Calculated properties

Task: estimate the DFT-PBEsol result for H atoms randomly occupying interstitial sites in cubic Cu [No. 225] (concentration of 5.8 per 100 host sites).
Answer: shortest H–H distance 2.57 Å, shortest H–Cu distance 1.78 Å and shortest Cu–Cu distance 2.47 Å

Task: estimate the DFT-PBEsol result for randomly placed H atoms on N sites in W2N [I41/amd] (3.1 per 100 lattice sites, or 9% of the N sites).
Answer: shortest H–H distance 2.79 Å, shortest H–N distance 2.88 Å, shortest H–W distance 1.98 Å, shortest N–N distance 2.76 Å, shortest N–W distance 2.08 Å and shortest W–W distance 2.67 Å

Q: What does DFT-PBEsol give for H atoms randomly occupying interstitial sites in tetragonal Al2 Cu1 [No. 140] (concentration of 2.9 per 100 host sites)?
A: The shortest H–H distance is 2.12 Å, the shortest H–Cu distance is 3.16 Å, the shortest H–Al distance is 1.65 Å, the shortest Cu–Cu distance is 2.40 Å, the shortest Cu–Al distance is 2.48 Å and the shortest Al–Al distance is 2.69 Å.

Task: estimate the DFT-PBEsol result for random substitution of nitrogen by hydrogen in hexagonal N1 Ta1 [No. 187] (5.9 defects per 100 lattice sites, i.e. 12% of the N sublattice).
Answer: shortest H–H distance 1.86 Å, shortest H–N distance 2.18 Å, shortest H–Ta distance 1.87 Å, shortest N–N distance 2.85 Å, shortest N–Ta distance 2.17 Å and shortest Ta–Ta distance 2.76 Å